## α-cristobalite SiO2(101) with 4.9 single silanols per nm², C atom (in C2H5Cl3W; bonded to 3 H and C) of the adsorbed product of the step O-WCl4* + BEt3 → O-WEtCl3* + BEt2Cl (earlier: WCl5 binds at O-H and loses Cl as HCl), coverage 0.61 per nm²
r2SCAN ΔSCF on r2SCAN+rVV10 geometries results
remark: not checked against measurements; the product may have lower forms
core-level C 1s binding-energy shift (relative to C bonded to 3 H and C in gaseous BEt3): -0.06 eV
initial-state part of the C 1s shift (relative to C bonded to 3 H and C in gaseous BEt3): 0.84 eV
final-state (screening) part of the C 1s shift (relative to C bonded to 3 H and C in gaseous BEt3): -0.90 eV